Computed values

| Compound | Space group | System | Method | Remark | Result |
|---|---|---|---|---|---|
| AlBiS3 | P2_1/c | hole-type charge carriers | r2SCAN + SOC | - | maximum S²σ/τ at 600 K 29 ×10¹⁰ W/(m K² s); maximum S²σ/τ at 900 K 36 ×10¹⁰ W/(m K² s) |
| AlAu2Ga2 | P6_3/mmc | - | DFT (r2SCAN) | - | Vzz at the Au nucleus -19.3 ×10²¹ V/m²; Au quadrupolar asymmetry parameter ηQ 0.00; unsigned quadrupole coupling constant (QCC) of Au 255 MHz; position of the highest-frequency peak in the gold NQR spectrum 127 MHz |
| amorphous In–O (40 at.% In and 60 at.% O) | - | Ag at an interstitial site | hybrid DFT (HSE06) | this method missed its lab check; a learned potential made the glass; only 2 of 6 sites gave a value | trap level σ over sites (vertical transition +3 → +2, energies from Ev) 0.28 eV |
| Al2AuSc2 | P4/mbm | - | DFT (r2SCAN) | - | Vzz at the Au nucleus 7.09 ×10²¹ V/m²; Au quadrupolar asymmetry parameter ηQ 0.00 |
| RuSe2 | Pa-3 | on the r2SCAN structure | G0W0 from PBE | - | calculated smallest direct gap 0.88 eV |
| IrRh4Ti5 | P4/mmm | 193Ir Mössbauer spectrum | DFT (r2SCAN) | - | electric quadrupole splitting at the iridium nucleus -0.26 mm/s; Vzz at the Ir nucleus -1.68 ×10²¹ V/m²; Ir quadrupolar asymmetry parameter ηQ 0.00 |
| Al2Ca3O12Si3 garnet | - | at 300 K | DFT (r2SCAN) | - | phonon frequency at 50% of cumulative κ_lat (grain size 100 nm) 124 1/cm; phonon frequency at 90% of cumulative κ_lat (grain size 100 nm) 283 1/cm |
| Al4NbTi5 | P4/mmm | - | DFT (r2SCAN) | elastically unstable | elastic tensor component C11 116 GPa |
| wurtzite CdSe | - | O at the Se position, in the growth that favours it most | r2SCAN+rVV10 with HSE06 band edges | - | midgap formation energy 0.79 eV |
| Bi2EuS4 | Pnma | - | r2SCAN+U | - | Weiss temperature 5.2 K |
| AuP3 | Pmmn | 197Au Mössbauer spectrum | DFT (r2SCAN) | - | electric quadrupole splitting at the gold nucleus -0.91 mm/s; Vzz at the Au nucleus -7.68 ×10²¹ V/m²; Au quadrupolar asymmetry parameter ηQ 0.87 |
| amorphous Zr0.59Ni0.41 | - | - | DFT (r2SCAN) | a learned potential made the glass; the density missed its lab check | Young's modulus (Y) 67.136 GPa; mean coordination by solid-angle shells 12.213; mean bond length by solid-angle shells 2.937 Å |